We ran r2SCAN on HSE06 geometries on a substitutional Ni atom (NiSi) in Si (charge -1, spin 1/2, about Cs symmetry, nucleus: Si with 4 Si at 2.36 Å, 5.98 Å from the atom with the most spin, mean of 2 alike) (remark: not the lowest state that a search found; the ground state is unsure; the isotropic part lacks core polarization) and found that its ²⁹Si Fermi contact term is -24.7 MHz and its axial component b of the ²⁹Si hyperfine tensor (A∥ = a + 2b) is -3.52 MHz.